Simulation summary

| Compound | Symmetry | Theory | Remark | Top optical phonon [cm-1] |
|---|---|---|---|---|
| monoclinic Ba₂Zn₂Al | C2/m | MACE-MPA-0 (machine-learned potential) | without LO-TO splitting | 204 |
| ScZr5Rh6 | Cmmm | MACE-MPA-0 (machine-learned potential) | without LO-TO splitting | 212 |
| monoclinic Hf₄NbS₁₀ | C2/m | rVV10 | without LO-TO splitting | 329 |
| tetragonal Ta₃Mo₄ | I4/mmm | EAM (force field) | without LO-TO splitting | 225 |